Computed values

We ran PBEsol on scheelite-type calcium selenate and found that its bulk modulus is 85 GPa.
We ran r2SCAN on Rb₂Li₂ThO₄ (C2/m) ((010)-plane biaxial strain: +1.5%) and found that its longest distance from O to its first shell of neighbours is 2.322 Å and its strain normal to the (010) plane is -0.412 %.
In experiments on KAlO2 (Pbca), the formation enthalpy is -1141 kJ/mol, or -2.956 eV/atom (298 K). When potassium aluminate (P6₃/mmc) is calculated with r2SCAN, the energy of formation is -2.60 eV/atom.
We ran PBEsol on SrLa2Ag (P4mm) and found that its bulk modulus is 28 GPa.
We ran LDA on CoCu₅ (P4/mmm) (same cell size and shape as CoPt₅) and found that its density of states within about 0.2 eV of the Fermi level is 0.794 states/eV per atom, its spin polarisation near the Fermi level is -56.32 % and its largest spin moment on one atom is 1.773 μB.
We ran optB86b-vdW on NbNi₂ (Fd-3m) and found that its density of states within about 0.2 eV of the Fermi level is 1.737 states/eV per atom.
We ran SevenNet-0 (machine-learned potential) on ordered In₀.₂₅Al₀.₇₅P₀.₅Sb₀.₅ (Cm) ((001)-plane biaxial strain: -1%) and found that its lowest optical phonon at the zone centre (negative if imaginary) is 54.12 cm⁻¹.
We ran rVV10 on ordered TlGaS₁.₅Te₀.₅ (P3m1) (remark: without LO-TO splitting) and found that its top optical phonon is 251 cm-1.
When MgZrN₂ (R-3m) is calculated with r2SCAN+rVV10, the volume is 11.4 Å³/atom.
We ran LDA (VWN) on Na₂LiSb (P6₃/mmc) and found that its hole mass (harmonic mean over directions) is 0.299 m_e.
When Cu2ZnSiS3Se (Cm) is calculated with GW (G₀W₀@PBEsol), the calculated smallest direct gap is 1.815 eV.
We ran PBEsol on Ge3Si (P-6m2) (remark: without LO-TO splitting) and found that its top optical phonon is 450 cm-1.